r2SCAN+rVV10 predicts that a vacuum-separated Hf<sub>0.5</sub>Zr<sub>0.5</sub>O<sub>2</sub> (110) slab containing 8 cation layers and constructed from the monoclinic structure (space group P21/c) (Hf and Zr occupying alternate planes, +1.5% equibiaxial strain, adsorbate-free) (remark: not checked against measurements) has a longitudinal in-plane stress along the cell's 5.35 Å side in an equally strained bulk crystal (tension taken as positive) of 3.86 GPa, a normal stress in the film plane at 90° to the 5.35 Å cell edge for bulk material under identical strain (compression negative) of 6.14 GPa, a magnitude of σ<sub>xy</sub> in the identically strained bulk (x along the 5.35 Å cell edge, y in-plane) of 0.01 GPa, an in-plane surface stress τ in the direction of the 5.35 Å cell vector (positive in tension) of -1.51 N/m, a surface stress f<sub>⊥</sub> (perpendicular to the 5.35 Å cell edge, positive for tension) of 1.48 N/m and a magnitude of the surface stress f<sub>xy</sub> (x along the 5.35 Å cell edge) of 0.14 N/m.